{"compound": "VMn2As", "space_group": "Fm-3m", "method": "PBE", "enthalpy of formation [eV/atom]": -0.2}